Computed values

ωB97M-V/SMD//B3LYP-D4 run on Si–Ge bond cleavage in Si(GeH3)(OH)2-GeH3 (a cluster model of SiGe) by HF in aqueous solution, 3 additional explicit water molecules, 1 M etchant, associative mechanism (remark: this method missed its lab check) finished: Gibbs energy change ΔG for forming the prereaction complex from the separated reactants at 25 °C = 23.0 kJ/mol, Gibbs free energy of the first transition state (Si-F bond formation and 2 H transfers) relative to the separated reactants at 25 °C = 53.7 kJ/mol, relative free energy ΔG of the adduct IM1 at 25 °C (separated reactants taken as zero) = 45.9 kJ/mol, Gibbs energy of the 2nd intermediate with respect to the infinitely separated reactants at 25 °C (bond ruptured, new group attached to the centre) = 36.5 kJ/mol, ΔG(separated reactants → product complex) at 25 °C = -99.4 kJ/mol
PBE0-D3(BJ)/SMD//B3LYP-D4 run on aqueous cleavage of the Si-H bond of Si(OSiH3)3-H (a cluster model of silicon's native oxide) by HF with acetic acid, 3 additional explicit water molecules, 1 M preassociated etchant, associative pathway (remark: this method missed its lab check) finished: Gibbs energy change ΔG for forming the prereaction complex from the separated reactants at 25 °C = 33.5 kJ/mol, Gibbs free energy of the first transition state (Si-F bond formation) relative to the separated reactants at 25 °C = 63.8 kJ/mol, Gibbs free energy of the intermediate (adduct) relative to the separated reactants at 25 °C = 53.7 kJ/mol, free energy of the Si–H cleavage/H-transfer transition state TS2 at 25 °C relative to the reactants at infinite separation = 76.9 kJ/mol, ΔG(separated reactants → product complex) at 25 °C = -56.6 kJ/mol
PBE0-D3(BJ)/SMD//B3LYP-D4 run on splitting of the silicon model compound SiH2(OH)-SiF3 at the Si-Si bond by the HF2⁻ anion in water, 3 additional explicit water molecules, 1 M etchant, associative mechanism (remark: this method missed its lab check) finished: Gibbs energy change ΔG for forming the prereaction complex from the separated reactants at 25 °C = 13.6 kJ/mol, Gibbs free energy of the first transition state (Si-F bond formation) relative to the separated reactants at 25 °C = 25.9 kJ/mol, relative free energy ΔG of the adduct IM1 at 25 °C (separated reactants taken as zero) = 6.2 kJ/mol, G_rel of the second TS (Si–Si bond rupture, 25 °C, zero at the isolated reactants) = 18.2 kJ/mol, Gibbs energy of the 2nd intermediate with respect to the infinitely separated reactants at 25 °C (bond ruptured, new group attached to the centre) = 14.6 kJ/mol, G(TS3) − ΣG(isolated reactants) for Si–F bond making with H transfer at 25 °C = 33.5 kJ/mol
ωB97M-V/C-PCM//B3LYP-D4 run on Si–O bond cleavage by aqueous H2PO4⁻ in the low-k organosilicate cluster model Si(CH3)3-OSiH3, direct reaction in 1 M etchant without forming an adduct, 3 extra explicit solvent waters (remark: this method missed its lab check) finished: Gibbs energy change ΔG for forming the prereaction complex from the separated reactants at 25 °C = 32.7 kJ/mol, Gibbs energy of the transition state relative to the separated reactants (Si-O forms and Si-O breaks, 25 °C) = 117.5 kJ/mol, ΔG(separated reactants → product complex) at 25 °C = 16.3 kJ/mol
ωB97M-V/C-PCM//B3LYP-D4 run on Si(OH)3–OSi(OH)3 + H2O (aqueous Si–O cleavage, SiO2 cluster model), no further explicit waters, etchant at 1 mol/L, associative path (remark: this method missed its lab check) finished: Gibbs energy change ΔG for forming the prereaction complex from the separated reactants at 25 °C = 2.3 kJ/mol, Gibbs free energy of the first transition state (Si-O bond formation) relative to the separated reactants at 25 °C = 96.9 kJ/mol, Gibbs free energy of the intermediate (adduct) relative to the separated reactants at 25 °C = 93.2 kJ/mol, relative Gibbs energy of TS2 (Si-O cleavage and H transfer, 25 °C, separated reactants = 0) = 138.5 kJ/mol, ΔG(separated reactants → product complex) at 25 °C = 22.5 kJ/mol
DLPNO-CCSD(T)/CBS//B3LYP-D4 plus ωB97M-V/SMD solvation run on ring opening of SiF2O(SiH2O), a cluster model of strained SiO2, by OH⁻ in aqueous solution at the Si–O bond of SiF2-O, 3 additional explicit water molecules, 1 M etchant, associative mechanism (remark: this method missed its lab check) finished: Gibbs energy change ΔG for forming the prereaction complex from the separated reactants at 25 °C = 37.8 kJ/mol, Gibbs free energy of the intermediate (adduct) relative to the separated reactants at 25 °C = -118.5 kJ/mol, Gibbs energy at 25 °C of the second transition state, where the silicon–oxygen bond breaks, referenced to infinitely separated reactants = -111.5 kJ/mol, ΔG(separated reactants → product complex) at 25 °C = -176.3 kJ/mol
PBE0-D3(BJ)/SMD//B3LYP-D4 run on wet-chemical Si-Si bond oxidation by aqueous peracetic acid in a Si(SiH3)2F-SiH3 cluster representing silicon, 3 additional explicit water molecules, 1 M etchant, stepwise oxidation (remark: this method missed its lab check) finished: Gibbs energy change ΔG for forming the prereaction complex from the separated reactants at 25 °C = 28.0 kJ/mol, Gibbs free energy of the intermediate (adduct) relative to the separated reactants at 25 °C = 47.0 kJ/mol, G_rel of TS2 (Si–O formation, Si–Si and O–O scission, 2 × H transfer, 25 °C, zero at isolated reactants) = 68.9 kJ/mol, ΔG(separated reactants → product complex) at 25 °C = -470.9 kJ/mol
PBE0-D3(BJ)/SMD//B3LYP-D4 run on aqueous cleavage of the Si-H bond of Si(OSiH3)2(SiH3)-H (a cluster model of silicon's native oxide) by water, in neat water with 3 additional explicit waters, associative route (remark: this method missed its lab check) finished: Gibbs energy change ΔG for forming the prereaction complex from the separated reactants at 25 °C = 27.1 kJ/mol, Gibbs free energy of the first transition state (Si-O bond formation and 2 H transfers) relative to the separated reactants at 25 °C = 81.3 kJ/mol, Gibbs free energy of the intermediate (adduct) relative to the separated reactants at 25 °C = 70.0 kJ/mol, free-energy change at 25 °C on going from the separated reactants to the second transition state (in which Si–H breaks and 2 H transfers occur) = 86.7 kJ/mol, ΔG(separated reactants → product complex) at 25 °C = -71.8 kJ/mol
ωB97M-V/SMD//B3LYP-D4 run on hydrolytic Si–N scission mediated by aqueous H3PO4 in a Si(NH2)3-NHSiF3 cluster representing silicon nitride, 3 additional explicit water molecules, 1 M etchant, associative mechanism (remark: this method missed its lab check) finished: Gibbs energy change ΔG for forming the prereaction complex from the separated reactants at 25 °C = -0.2 kJ/mol, Gibbs free energy of the first transition state (Si-O bond formation) relative to the separated reactants at 25 °C = 14.3 kJ/mol, relative free energy ΔG of the adduct IM1 at 25 °C (separated reactants taken as zero) = -4.8 kJ/mol, Gibbs free energy of the second intermediate (adduct) relative to the separated reactants at 25 °C = -2.7 kJ/mol, free energy of adduct intermediate IM3 with respect to the isolated reactants at 25 °C = -45.4 kJ/mol, G(INT4, adduct) − G(separated reactants) at 25 °C = 2.6 kJ/mol
ωB97M-V/C-PCM//B3LYP-D4 run on Ga–As bond cleavage in Ga(OH)2(H2O)-AsH2 (a cluster model of GaAs) by H3PO4 in aqueous solution, no further explicit waters, etchant at 1 mol/L, a path on which the metal first binds the new group (remark: this method missed its lab check; includes the metal's uptake of water; the metal may hold too few waters) finished: Gibbs energy change ΔG for forming the prereaction complex from the separated reactants at 25 °C = -26.4 kJ/mol, Gibbs free energy of the first transition state (Ga-O bond formation) relative to the separated reactants at 25 °C = 5.7 kJ/mol, Gibbs free energy at 25 °C of intermediate Int1 (after the metal binds a new ligand other than water, before bond cleavage) referenced to the infinitely separated reactants = -53.8 kJ/mol, G_rel of the 2nd TS (3 H transfers, T = 25 °C, zero at isolated reactants) = 31.8 kJ/mol, G(INT2) − G(separated reactants) at 25 °C (bond intact, new non-aqua ligand on the metal) = 2.3 kJ/mol, ΔG(separated reactants → product complex) at 25 °C = -13.2 kJ/mol
LC-ωPBE-D3(BJ)/SMD//B3LYP-D4 run on H3PO4-assisted hydrolysis of the Si–O bond in Si(CH3)2(OH)-OSi(OH)3 (a low-k organosilicate cluster model) in aqueous solution, 3 additional explicit water molecules, 1 M etchant, associative mechanism (remark: this method missed its lab check) finished: Gibbs energy change ΔG for forming the prereaction complex from the separated reactants at 25 °C = 15.2 kJ/mol, Gibbs free energy of the intermediate (adduct) relative to the separated reactants at 25 °C = 100.7 kJ/mol, ΔG(separated reactants → product complex) at 25 °C = 26.2 kJ/mol
ωB97M-V/SMD//B3LYP-D4 run on Si–Cl bond cleavage in SiCl(OH)2-Cl by OH⁻ in aqueous solution, direct reaction in 1 M etchant without forming an adduct, 3 extra explicit solvent waters (remark: this method missed its lab check) finished: Gibbs energy change ΔG for forming the prereaction complex from the separated reactants at 25 °C = -41.5 kJ/mol, transition-state free energy at 25 °C for silicon–oxygen bond formation, silicon–chlorine bond cleavage and 3 hydrogen transfers, referenced to infinitely separated reactants = 5.7 kJ/mol, ΔG(separated reactants → product complex) at 25 °C = -130.8 kJ/mol
LC-ωPBE-D3(BJ)/SMD//B3LYP-D4 run on the aqueous cleavage of the Ti-N bond of Ti(OH)3-NHTi(OH)3 (a cluster model of the oxidised surface of a nitride of Ti) by OH⁻, 3 further explicit waters, etchant at 1 mol/L, hydrolysis (remark: this method missed its lab check; includes the metal's uptake of water; the metal may hold too few waters; forms with a further bridge, which can be much lower, were left out) finished: Gibbs energy change ΔG for forming the prereaction complex from the separated reactants at 25 °C = -56.6 kJ/mol, Gibbs energy of the transition state relative to the separated reactants (Ti-N breaks and H transfer, 25 °C) = -37.9 kJ/mol, ΔG(separated reactants → product complex) at 25 °C = -100.7 kJ/mol
PBE0-D3(BJ)/SMD//B3LYP-D4 run on the aqueous cleavage of the Ge-O bond of Ge(OH)3-OSiH3 (a cluster model of SiGe's oxide) by Cl⁻, 3 further explicit waters, etchant at 1 mol/L, associative path (remark: this method missed its lab check) finished: Gibbs energy change ΔG for forming the prereaction complex from the separated reactants at 25 °C = 2.6 kJ/mol, Gibbs free energy of the first transition state (Ge-Cl bond formation) relative to the separated reactants at 25 °C = 35.1 kJ/mol, Gibbs free energy of the intermediate (adduct) relative to the separated reactants at 25 °C = 31.7 kJ/mol, Gibbs energy at 25 °C of the second transition state, where the germanium–oxygen bond breaks, referenced to infinitely separated reactants = 76.4 kJ/mol, ΔG(separated reactants → product complex) at 25 °C = 37.0 kJ/mol
r2SCAN-D4/SMD//B3LYP-D4 run on hydrolytic Si–N scission mediated by aqueous H2SO4 in a Si(OH)3-NH2 cluster representing silicon nitride, 3 additional explicit water molecules, 1 M preassociated etchant, associative pathway (remark: this method missed its lab check) finished: Gibbs energy change ΔG for forming the prereaction complex from the separated reactants at 25 °C = -26.8 kJ/mol, Gibbs free energy of the first transition state (Si-O bond formation) relative to the separated reactants at 25 °C = -13.4 kJ/mol, relative free energy ΔG of the adduct IM1 at 25 °C (separated reactants taken as zero) = -33.9 kJ/mol, free energy of the hydrogen-transfer transition state TS2 with respect to the isolated reactants at 25 °C = -31.2 kJ/mol, Gibbs free energy of the second intermediate (adduct) relative to the separated reactants at 25 °C = -28.6 kJ/mol, G(TS3, Si-N breaking + H transfer) − G(separated reactants) at 25 °C = -10.8 kJ/mol
ωB97M-V/C-PCM//B3LYP-D4 run on HF2⁻-mediated Si–N bond breaking in the Si(NHSiH3)2(NH2)-NH2 cluster model of silicon nitride in water, 3 additional explicit water molecules, 1 M etchant, associative mechanism (remark: this method missed its lab check) finished: Gibbs energy change ΔG for forming the prereaction complex from the separated reactants at 25 °C = 36.4 kJ/mol, Gibbs free energy of the first transition state (Si-F bond formation) relative to the separated reactants at 25 °C = 52.3 kJ/mol, relative free energy ΔG of the adduct IM1 at 25 °C (separated reactants taken as zero) = -8.8 kJ/mol, Gibbs free energy of the second intermediate (adduct) relative to the separated reactants at 25 °C = -11.4 kJ/mol, Gibbs energy at 25 °C of the second transition state, where the silicon–nitrogen bond breaks, referenced to infinitely separated reactants = 2.1 kJ/mol, ΔG(separated reactants → product complex) at 25 °C = -49.1 kJ/mol
ωB97M-V/C-PCM//B3LYP-D4 run on Ge–Ge bond oxidation in GeF3-GeH3 (a germanium cluster model) by H2O2 in aqueous solution, 3 additional explicit water molecules, 1 M etchant, stepwise oxidation (remark: this method missed its lab check) finished: Gibbs energy change ΔG for forming the prereaction complex from the separated reactants at 25 °C = 16.0 kJ/mol, ΔG(TS1) vs. separated reactants (Ge-O forms, Ge-Ge breaks, H transfer, 25 °C) = 51.1 kJ/mol, Gibbs energy of the first intermediate relative to the separated reactants (with the bond broken and nothing in its place, 25 °C) = 18.0 kJ/mol, G_rel of Int2 (bond cleaved without replacement, T = 25 °C, isolated reactants as zero) = 14.3 kJ/mol, Gibbs energy of the third intermediate relative to the separated reactants (with the bond broken and nothing in its place, 25 °C) = 13.1 kJ/mol, Gibbs energy of the fourth transition state relative to the separated reactants (Ge-O forms, O-O breaks and H transfer, 25 °C) = 82.6 kJ/mol
DLPNO-CCSD(T)/CBS//B3LYP-D4 plus ωB97M-V/SMD solvation run on Si-Si bond cleavage in SiH2(OH)-SiH2OH (a cluster model of silicon) by F⁻ in aqueous solution, 3 additional explicit water molecules, 1 M etchant, associative mechanism (remark: this method missed its lab check) finished: Gibbs energy change ΔG for forming the prereaction complex from the separated reactants at 25 °C = 15.7 kJ/mol, Gibbs free energy of the first transition state (Si-F bond formation) relative to the separated reactants at 25 °C = 39.3 kJ/mol, relative free energy ΔG of the adduct IM1 at 25 °C (separated reactants taken as zero) = 31.6 kJ/mol, G_rel of the second TS (Si–Si bond rupture, 25 °C, zero at the isolated reactants) = 73.8 kJ/mol, Gibbs energy of the 2nd intermediate with respect to the infinitely separated reactants at 25 °C (bond ruptured, new group attached to the centre) = 55.9 kJ/mol, ΔG(separated reactants → product complex) at 25 °C = -92.9 kJ/mol
ωB97M-V/C-PCM//B3LYP-D4 run on Si-Ge bond oxidation in SiGe (modeled as a SiH2F-GeH3 cluster) by peracetic acid (PAA) in aqueous solution, 3 additional explicit water molecules, 1 M etchant, stepwise oxidation (remark: this method missed its lab check) finished: Gibbs energy change ΔG for forming the prereaction complex from the separated reactants at 25 °C = 25.9 kJ/mol, Gibbs free energy of the intermediate (adduct) relative to the separated reactants at 25 °C = 51.5 kJ/mol, Gibbs energy of the second transition state relative to the separated reactants (Si-O forms, Ge-O forms, Si-Ge breaks and O-O breaks, 25 °C) = 83.3 kJ/mol, ΔG(separated reactants → product complex) at 25 °C = -436.1 kJ/mol
ωB97M-V/C-PCM//B3LYP-D4 run on Si–N bond cleavage by H2O, aided by H2PO4⁻(aq), in the Si(NHSiH3)2(NH2)-NH2 cluster model of silicon nitride, 3 additional explicit water molecules, 1 M etchant, associative mechanism (remark: this method missed its lab check) finished: Gibbs energy change ΔG for forming the prereaction complex from the separated reactants at 25 °C = 39.5 kJ/mol, Gibbs free energy of the first transition state (Si-O bond formation) relative to the separated reactants at 25 °C = 45.4 kJ/mol, relative free energy ΔG of the adduct IM1 at 25 °C (separated reactants taken as zero) = 2.7 kJ/mol, free energy of the hydrogen-transfer transition state TS2 with respect to the isolated reactants at 25 °C = 33.3 kJ/mol, Gibbs free energy of the second intermediate (adduct) relative to the separated reactants at 25 °C = -4.5 kJ/mol, TS3 free energy referenced to the free reactants (Si-O bond making, 25 °C) = 34.0 kJ/mol
LC-ωPBE-D3(BJ)/SMD//B3LYP-D4 run on the aqueous cleavage of the Si-O bond of SiF3-OSiF3 (a cluster model of SiO2) by HF, 3 further explicit waters, etchant at 1 mol/L, associative path (remark: this method missed its lab check) finished: Gibbs energy change ΔG for forming the prereaction complex from the separated reactants at 25 °C = 27.7 kJ/mol, Gibbs free energy of the first transition state (Si-F bond formation and 2 H transfers) relative to the separated reactants at 25 °C = 28.9 kJ/mol, relative free energy ΔG of the adduct IM1 at 25 °C (separated reactants taken as zero) = -14.8 kJ/mol, ΔG(separated reactants → transition state 2) for forming the Si–O bond at 25 °C = -0.6 kJ/mol, Gibbs free energy of the second intermediate (adduct) relative to the separated reactants at 25 °C = -5.3 kJ/mol, ΔG(separated reactants → product complex) at 25 °C = 1.1 kJ/mol
r2SCAN-D4/SMD//B3LYP-D4 run on aqueous-phase oxidation of Al(OH)2(H2O)-SbH2 (a model cluster for AlSb) with Br2 at the Al-Sb bond, one-step oxidation, [etchant] = 1 M, 3 extra explicit H2O (remark: this method missed its lab check; includes the metal's uptake of water; the metal may hold too few waters) finished: Gibbs energy change ΔG for forming the prereaction complex from the separated reactants at 25 °C = -2.3 kJ/mol, Gibbs energy of the transition state relative to the separated reactants (Sb-Br forms, Al-Sb breaks and Br-Br breaks, 25 °C) = 24.1 kJ/mol, ΔG(separated reactants → product complex) at 25 °C = -339.3 kJ/mol
PBE0-D3(BJ)/SMD//B3LYP-D4 run on Si(NH2)3–NHBH2 + H2O (aqueous Si–N cleavage, SiBN cluster model), in neat water with 3 additional explicit waters, associative route (remark: this method missed its lab check) finished: Gibbs energy change ΔG for forming the prereaction complex from the separated reactants at 25 °C = 5.3 kJ/mol, Gibbs free energy of the first transition state (Si-O bond formation) relative to the separated reactants at 25 °C = 71.6 kJ/mol, relative free energy ΔG of the adduct IM1 at 25 °C (separated reactants taken as zero) = -14.9 kJ/mol, G_rel of the second TS (H transfer and Si–O bond formation, 25 °C, zero at the isolated reactants) = 68.4 kJ/mol, Gibbs free energy of the second intermediate (adduct) relative to the separated reactants at 25 °C = -11.1 kJ/mol, G(TS3, Si-N breaking + H transfer) − G(separated reactants) at 25 °C = 64.1 kJ/mol
LC-ωPBE-D3(BJ)/SMD//B3LYP-D4 run on the aqueous cleavage of the Sn-O bond of Sn(OH)3-OSn(OH)3 (a cluster model of SnO2) by HF2⁻, 3 further explicit waters, etchant at 1 mol/L, a path on which the metal first binds the new group (remark: this method missed its lab check; includes the metal's uptake of water; the metal may hold too few waters; forms with a further bridge, which can be much lower, were left out) finished: Gibbs energy change ΔG for forming the prereaction complex from the separated reactants at 25 °C = -44.8 kJ/mol, first transition-state free energy with respect to infinitely separated reactants (tin–fluorine bond formation and hydrogen transfer, 25 °C) = -32.6 kJ/mol, Gibbs free energy at 25 °C of intermediate Int1 (after the metal binds a new ligand other than water, before bond cleavage) referenced to the infinitely separated reactants = -81.9 kJ/mol, G_rel of the second TS (H transfer and Sn–F bond formation, 25 °C, zero at the isolated reactants) = -46.2 kJ/mol, G(INT2) − G(separated reactants) at 25 °C (bond intact, new non-aqua ligand on the metal) = -113.6 kJ/mol, TS3 free energy vs. free reactants (Sn-O bond rupture, 25 °C) = -69.1 kJ/mol